With DFT (PBEsol), we obtain for the Pt(Sc) defect in zircon-type scandium orthovanadate [No. 141] (1 in 6) a net magnetic moment of the simulation cell (spin only) of 1 μ_B and a maximum spin magnetic moment on a single atom of 0.492 μ_B.